Simulation summary

Formula & Symmetry & System & Theory & Remark & Result \\
\hline
MgSe2 & C2/m & (100) surface, 9.2 Å film & r2SCAN & doubtful & specific surface energy 0.29 J/m² \\
Bi₂AuAs & - & slab cut parallel to the (112̄0) plane, about 10 Å thick (on the ordered crystal's own axes), with Ag for the outermost Au & vdW-DF3-opt1 & - & work function φ 4.40 eV \\
TiZrC & C2/m & - & vdW-DF-cx & doubtful: it includes the strain energy of another functional's geometry & heat of formation -0.71 eV atom⁻¹ \\
epsilon-ditungsten carbide & - & Au dopant on a W site, 1 in 18 & r2SCAN+SOC & - & substitution energy E_sub 2.55 eV \\
AlAuV₄C₂ & P6̄m2 & - & PBEsol & - & lowest optical-branch frequency at the BZ center (negative for an imaginary mode) 86.75 cm-1 \\
ordered Si₀.₅Ge₀.₂₅Sn₀.₂₅ & P2/m & (100)-oriented surface, 6.7 Å film, hydrogen-capped & HISS+SOC & - & calculated direct band gap 1.183 eV \\
SmPt2Ge2 & P4/nmm & - & HSE06 & - & calculated bandgap energy 0.00 eV \\
Cu₂YSb₂S₂O₄ & I4/mmm & Br dopant on a S site, 1 in 8 & OFR2 & - & electronic DOS in a window of about ±0.4 eV centered on the Fermi energy 0.248 states/eV per atom \\
YPd2Sn & Fm-3m & (110) surface, 9.5 Å film & WC & - & specific surface energy 1.26 J/m² \\
Cd₄TeSe₂S & Pm & - & HSE06 & - & calculated bandgap energy 1.30 eV \\
Rh₂Ti₂La & I4/mmm & Ba dopant on a La site, 1 in 5 & r2SCAN & - & substitution energy E_sub 1.27 eV \\
niobium nitride & P6̄2m & Ta dopant on a Nb site (3-fold site), 1 in 18 & PBEsol & - & electronic DOS in a window of about ±0.4 eV centered on the Fermi energy 0.157 states/eV per atom \\
Co₆V₇ & R3̄m & (101̄1)-oriented surface, 11.9 Å film & LDA & - & calculated bandgap energy 0.00 eV \\
CaRhAsF & P4/nmm & neutral Ca vacancy, 32-atom cell, from the pure elements & r2SCAN+SOC & doubtful: it includes the strain energy of another functional's geometry & formation energy E_f 2.91 eV \\
Cr₃V₁₃ & Amm2 & neutral interstitial H, 32-atom cell & HSE06 & - & electronic DOS in a window of about ±0.4 eV centered on the Fermi energy 0.985 states/eV per atom \\
Fe₂Ti₄As₃ & Amm2 & (010)-oriented surface, 11.1 Å film & r2SCAN+rVV10 & doubtful & work function φ 3.91 eV \\